Calculated properties

With optB88-vdW//rev-vdW-DF2, we obtain for SiHCl3 adsorbed on Si-terminated MnP-type RhSi(011) (axes b < a < c) precovered with 3.8 PF3 per nm² (1.58 nm² surface supercell) (remark: the same calculation in rev-vdW-DF2 missed its lab check on clean surfaces; it binds differently on the clean surface) a weakening of adsorption relative to the clean surface (positive if weaker) of 0.01 eV. Calculations on Re(Mo) in Mo2C (Pbcn, #60) with RPBE on r2SCAN geometries (remark: not checked against measurements) yield a solution energy of Re relative to bulk Re and bulk Mo of 0.55 eV. With LAK on r2SCAN geometries, we obtain for SiGe (F-43m) with Cd replacing 3.12% of the Ge atoms (7.3×10²⁰ cm⁻³) (ordered alloy, periodically repeated neutral dopants, lattice constants fixed at the undoped r2SCAN values, no SOC) (remark: not checked against measurements; its carriers are neither clearly free nor bound; the valence band edge is ill-defined) a calculated mean energy of the minority-spin in-gap impurity band above the valence band maximum of 0.18 eV, a calculated minimum energy E_min of the impurity-derived minority-spin gap states (vs. VBM) of 0.02 eV, a calculated upper edge of the minority-spin impurity band in the gap, measured from the valence band maximum of 0.45 eV, an in-gap impurity band (IB) occupancy for minority spin of 23 %, a Cd site-projected character of the minority-spin impurity band (IB) within the bandgap of 16 % and a contribution of the atoms neighboring Cd to the minority-spin in-gap impurity band of 26 %. Calculations on Ti substituting for Al at the coincidence interface of RuAl(110) with Ti-terminated TiN(111) (substituting on the most open Al site, one solute atom per 1.64 nm², matched at 13:21 surface cells, rotated by 11.3°, TiN strained by 1.7% and -1.2%) with DFT (r2SCAN) (remark: not checked against measurements; an idealized interface, with no sites tried inside the TiN) yield a segregation energy relative to a substitutional site in bulk RuAl (negative = favorable segregation) of 0.47 eV. Calculations on an O atom (bonded to 3 Ga at 1.81 to 2.03 Å) in Ga2O3 (amorphous) (defect-free, melt-quenched sample 7) with DFT (r2SCAN) (remark: such values missed their lab check; a learned potential made the glass) yield a ¹⁷O NMR quadrupolar coupling parameter C_Q of 6.16 MHz and an asymmetry η_Q of the quadrupole coupling tensor of 0.30. With ωB97M-V with measured sublimation enthalpies, we obtain for the reaction Mo(acac)3(g) + SiH4(g) → Mo(s) + SiH3OC(CH3)(CHC(CH3)(O))(g) + 8/5 CH2CCHCCH(g) + 2 CO2(g) + 43/10 H2(g) (acac: acetylacetonate) (remark: this method missed its lab check) a reaction enthalpy ΔH at T = 298 K of 7.40 eV. Calculations on an added Al atom (bonded to 5 O at 1.78 to 1.97 Å; 2.4 Å into the monoclinic ZrO2(010) from the electrode's outer plane) at Al on N's site (2.4 Å into the monoclinic ZrO2(010) from the electrode's outer plane) in a stack of monoclinic ZrO2(010) sandwiched between TiN(001) electrodes with LAK ΔSCF on r2SCAN geometries (remark: atoms' shifts narrowly missed their lab check; one small model of the interface; the stack has a lower, rebuilt form; includes a wider rearrangement of the stack; atoms move off their sites; the stack's own moments are left out; the oxide's binding energies are probably too high) yield an Al 2p BE (vs. E_F, calibrated to one measured line) of 75.37 eV. With binary-encounter-Bethe (BEB) theory on G0W0 levels//ωB97X-D3(BJ), we obtain for gaseous Co(O)H2 (name: dihydridooxocobalt) (remark: not checked against measurements; a species has a lower, rearranged form) a total ionisation cross section σ_ion for 70 eV electrons of 5.79 Å², a total ionisation cross section σ_ion for 100 eV electrons of 6.06 Å², a total ionisation cross section σ_ion for 200 eV electrons of 5.56 Å², a total ionisation cross section σ_ion for 500 eV electrons of 3.77 Å² and a total ionisation cross section σ_ion for 1000 eV electrons of 2.43 Å². With harmonic transition-state theory on r2SCAN+rVV10//rev-vdW-DF2, we obtain for HCOOH* → CHOH* + O* on Ru(0001) precovered with 11.8 F/nm² (1.02 nm² surface supercell) (remark: the same calculation in rev-vdW-DF2 missed its lab check on clean surfaces' barriers) a base-10 logarithm of the forward reaction rate constant in s⁻¹ at 200 °C of -4.2, a base-10 logarithm of the forward reaction rate constant in s⁻¹ at 300 °C of -1.4, a base-10 logarithm of the forward reaction rate constant in s⁻¹ at 400 °C of 0.6, a log10 of the site-normalized backward rate constant in s⁻¹ at unit coverages, 300 °C of 8.0 and a common logarithm of the reaction probability per surface collision from the gas phase at 300 °C, layer blocking not included of -6.1. With RPBE//r2SCAN+rVV10, we obtain for the reaction O(g) → O(surface) on initially unpassivated rhodium (111) surface with oxygen adsorbed to an areal density of 12.1 atoms/nm² (surface unit cell of 0.75 nm²) (remark: r2SCAN+rVV10 missed its lab check; a rebuilt layer, which a real surface needn't reach; r2SCAN+rVV10's magnetism here may be an artefact) a mean energy of reaction for building up this coverage from zero of -4.01 eV. Calculations on a Ca(Al)-Ti(Al) pair in AlN (energetically preferred configuration in each charge state) with DFT (r2SCAN) (remark: not checked against measurements) yield a minimum principal component of the elastic dipole tensor for q = 0 (positive = expansive) of 14.0 eV, a second-largest principal component of the elastic dipole tensor for charge state 0 (positive if the defect expands the lattice) of 22.2 eV and a P_1 in the 0 charge state (elastic dipole principal values ordered P_1 ≥ P_2 ≥ P_3, positive for dilatation of the crystal) of 23.0 eV. With r2SCAN+rVV10, we obtain for a shorted capacitor of polar (Pca21) Hf0.5Zr0.5O2 (001) between Mo(110) electrodes (8 cation planes thick, ordered alloy, bcc Mo strained to fit the film, abrupt single-domain model, polarization counted from cubic fluorite, with Ta in place of the metal of the electrode's first plane at its top interface, polarized away from the top interface, planes counted from the interface that the polarization points away from) (remark: not checked against measurements) a mean net Bader charge on the cations of cation layer 7 of 2.66 e and a mean net Bader charge on the cations of cation layer 8 of 2.26 e. With DFT (r2SCAN), we obtain for a N(O)-Sc(Zr) pair in m-ZrO2 (charge +4, at a 3-fold site of O, C1 symmetry, atom: the defect's N, with 3 O, 1 Sc and 2 Zr as neighbours) (remark: the structure may be metastable in r2SCAN) an on-site IFC along the stiffest principal axis (rest of the lattice fixed) of 37.4 eV/Å², an on-site force constant along the intermediate principal axis (all other atoms fixed) of 28.3 eV/Å² and a lowest eigenvalue of the single-atom Hessian (all other atoms frozen) of 20.1 eV/Å². With PBEsol on rescaled r2SCAN geometries, we obtain for C trapped at a vacancy of Ta in TaB2 (P6/mmm) (remark: not checked against measurements; the real crystal is probably full of vacancies, unlike this ideal one) a log10 of the vacancy concentration per host atom required to trap 50% of the C at 100 °C of -18.0, a log10 of the vacancy concentration per host atom required to trap 50% of the C at 400 °C of -10.6 and a log10 of the vacancy concentration per host atom required to trap 50% of the C at 800 °C of -7.1. Calculations on cleavage on the (110) plane of V (Im-3m) (cut between atomic planes 2.11 Å apart) with DFT (r2SCAN) (remark: r2SCAN probably overstates the clean faces' magnetism) yield a largest magnetic moment on any atom after rigid separation by 1.05 Å of 0.42 μ_B, a largest magnetic moment on any atom after rigid separation by 1.4 Å of 0.54 μ_B, a largest magnetic moment on any atom after rigid separation by 1.9 Å of 0.74 μ_B, a largest magnetic moment on any atom after rigid separation by 2.6 Å of 0.84 μ_B, a largest magnetic moment on any atom after rigid separation by 3.6 Å of 0.85 μ_B and a max. atomic magnetic moment (rigid cleavage, fully separated) of 0.86 μ_B. With HSE06 ΔSCF on r2SCAN geometries, we obtain for a Mg(Al)-H(i) pair in rhombohedral perovskite AlLaO3 (charge 0, atom: O with 1 Al at 1.84 Å, 1 Mg at 2.00 Å and 4 La at 2.54 to 2.87 Å, 2.0 Å from the defect) (remark: such values missed their lab check) an O 1s core-level shift relative to the perfect crystal of -0.40 eV. Calculations on Re_3 cluster supported on a MoTe2 monolayer (putative global minimum, unreacted with the surface) with r2SCAN+rVV10 (remark: this method missed its lab check; an atom lies within the surface; includes the cost of raising sunken adatoms to the surface; rests on an intact structure that is metastable against reacting with the surface) yield an E_b = [n E_adatom/slab − E_cluster/slab − (n − 1) E_slab]/n of -1.26 eV and an adatom detachment energy (one atom, final state an isolated adatom) of 0.09 eV. With r2SCAN+rVV10, we obtain for the band of the antisymmetric deformation of GeH3 bonded to Si (mixed with the antisymmetric deformation of GeH3 bonded to Ge; 2 modes per cell) at the reacting site after the step Ge2H6(g) → GeH3* + GeH3* (at two bonded surface atoms (bare Si and bare Ge)) on Si(110) slab with H atoms on the remaining surface sites (1.3 nm² supercell) (remark: the product may have lower forms) a relative contribution of the named vibration to the band of 66 %. With r2SCAN-D4/SMD//B3LYP-D4 with 12 explicit outer waters, we obtain for the reaction [WO3(H2SiO4)(H2O)]²⁻ + H4SiO4 ⇌ [WO2(H2SiO4)(H3SiO4)(OH)(H2O)]²⁻ in aqueous solution (ligand, in any protonation state: silicate) (remark: not checked against measurements, and ωB97M-V/SMD's mean absolute error on binding constants is 2.5 log units) a log K at 25 °C of 3.4. With DFT (PBEsol), we obtain for vacancy-assisted diffusion of substitutional Nb on Ti sites in hcp Ti (path: the lowest for long-range travel within one plane) (remark: a rival form or path lies close; this method missed its lab check) an activation energy for migration under hydrostatic strain, volume change -1.5% of 0.364 eV, an activation energy for migration under hydrostatic strain, volume change +1.5% of 0.399 eV, a diffusion barrier at -2% equibiaxial strain in the (001) plane of 0.359 eV, a diffusion barrier at +2% equibiaxial strain in the (001) plane of 0.353 eV, a minimum hopping barrier among orientations at ε = -1% under uniaxial stress σ ∥ [100] of 0.300 eV and a minimum hopping barrier among orientations at ε = +1% under uniaxial stress σ ∥ [100] of 0.315 eV. Calculations on a C atom (in CO; bonded to O, and to 3 Pt of the surface) of the adsorbed product of the step CCTBA → CO* + C11H10Co2O5* (CCTBA dissociates at its Co-C bond) on bare Pt(111) (coverage 0.94 per nm²) with RPBE ΔSCF on r2SCAN+rVV10 geometries (remark: its lab check passed, but had no case like this; the program warned about the relaxation's electronic state; the product may have lower forms) yield a C 1s binding energy (referenced to the Fermi level, calibrated to one measured line) of 285.68 eV. With HISS, we obtain for Ge on Si's site near the interface of HfO2/SiO2 on Si(001) (0.7 Å into the amorphous SiO2 from interface 2, the first interface of SiO2 with HfO2, at a site bonded to 4 O) (remark: one site in one model; one charge is only metastable; includes a wider rearrangement of the stack; not converged with the cell's size; the same calculation in HSE06 missed its lab check) a Fermi energy relative to the Si VBM at which charge states -1 and -2 are equally stable of -0.23 eV. Calculations on an O atom (bonded to 1 In, 2 Ga and 1 Zn; 3.02 Å from the defect) at interstitial H (charge +1; as a hydroxyl; nearest metals Zn at 2.5 Å, Zn at 2.5 Å, In at 2.6 Å, In at 2.7 Å and In at 2.8 Å) in amorphous In-Ga-Zn oxide (In:Ga:Zn = 1:3:2) with DFT (r2SCAN) (remark: such values missed their lab check; a learned potential made the glass) yield a ¹⁷O NMR quadrupolar coupling parameter C_Q of -1.11 MHz and an asymmetry η_Q of the quadrupole coupling tensor of 0.35. With PBEsol on HSE06 geometries, we obtain for Au(Si) in 3C-SiC (3C polytype, charge -2, spin 1/2, about Cs symmetry, nucleus: C with 3 Si at 1.80 to 1.83 Å and 1 Au at 2.14 Å, 3.47 Å from the atom with the most spin, mean of 2 alike) an A_iso(¹³C) of 5.07 MHz, an anisotropic ¹³C HFC A_aniso (A∥ = A_iso + 2A_aniso) of 8.80 MHz and an atomic spin population (Voronoi partitioning) of 0.098 electrons. Calculations on vacancy-assisted Si migration in AlRh (Pm-3m, #221) (Si on an Rh site next to an Rh vacancy, the lowest-energy complex having Si shifted to Al's site, μ limits set by elemental references or spontaneous vacancies, other phases excluded) with DFT (r2SCAN) (remark: this method missed its lab check; an upper bound; diffusion in real samples may be far faster) yield a Rh-rich activation energy for diffusion via equilibrium vacancies of 4.56 eV and an Al-rich activation energy for diffusion via equilibrium vacancies of 2.78 eV. Calculations on an N atom (bonded to 1 Ge at 1.87 Å and 3 Ga at 1.97 to 2.02 Å; bonded to the added Ge; 1.4 Å into the GaN from the interface at the Ga face (0001) of GaN) at a Ga dangling bond (backed by three N) with Ge in place of the Ga (charge +1; spin moment 1 μB; 0.7 Å into the GaN from the interface at the Ga face (0001) of GaN) in a stack of slab of GaN with SiO2-covered polar faces with hybrid DFT (HSE06) (remark: one small model of the interface) yield a ground-state intrinsic atomic orbital (IAO) charge on the nitrogen atom of -0.84 e. With DD-PBE0 on HSE06 geometries, we obtain for an As(Ga)-Te(As) pair in GaAs (charge 0, spin 1/2, about C3v symmetry, nucleus: As with 3 As at 2.51 Å, part of the defect and with the most spin) (remark: the isotropic part lacks core polarization) a ⁷⁵As isotropic hfcc of 908 MHz and a ⁷⁵As anisotropic hyperfine constant b (A∥ = a + 2b) of 115 MHz. Calculations on an O atom (neighbours Zn at 1.89 Å (which has 4 O), In at 2.08 Å (6 O), In at 2.10 Å (5 O); 2.71 Å from the defect) at an O vacancy with one H 2.1 Å away (charge 0; as H on metal; the missing O was bonded to 2 In and 1 Zn; the metals nearest to the vacant site are In at 2.1 Å, In at 2.1 Å, Zn at 2.4 Å, Zn at 3.6 Å and Zn at 3.6 Å) in a-InGaZnO4 at a low density of 5.53 g/cm³ with DFT (r2SCAN) (remark: a learned potential made the glass; the structure isn't a minimum in HSE06; it may ionize in a larger cell; this form is never the stable one in HSE06) yield a l = 0 component of the spin population in the atom's PAW augmentation sphere of 0.004 electrons and a l = 1 projected spin population in the atom's PAW augmentation sphere of 0.035 electrons. With PBEsol ΔSCF on r2SCAN geometries, we obtain for Ta on Cd's site in zinc-blende CdTe (F-43m) (charge +3, atom: Cd with 4 Te at 2.80 to 3.10 Å, 4.8 Å from the defect) (remark: such values missed their lab check, which had only other elements) a Cd 3d core-level shift relative to the perfect crystal of 0.77 eV. With DFT (PBEsol), we obtain for Sc-doped rutile TiO2 with 2 Sc replacing Ti and 1 O vacancy per 8 formula units (most energetically favorable configuration examined, (101) film epitaxially constrained to the MoO2 lattice, symmetry P1) (remark: not checked against measurements; the film keeps a shear from its dopants' order) an in-plane lattice-mismatch strain via basal parameter a (negative if compressive) of 4.28 % and an in-plane strain ε_∥ applied via c (> 0 for tension) of -8.86 %. With r2SCAN on HSE06 geometries, we obtain for a Ga(Si)-Ga(Si) pair in alpha-quartz SiO2 (charge -1, spin 1/2, about C1 symmetry, nucleus: O with 1 Si at 1.59 Å and 1 Ga at 1.78 Å, 2.84 Å from the atom with the most spin) a ¹⁷O quadrupole coupling constant of -4.50 MHz and an atomic spin population (Voronoi partitioning) of 0.033 electrons. Calculations on CCHCHCHCHCC on the Al/Cu-terminated (101) facet of the θ phase of CuAl2 with rev-vdW-DF2 (remark: this method missed its lab check) yield an energy of formation from CH4(g) and H2(g) of 10.03 eV.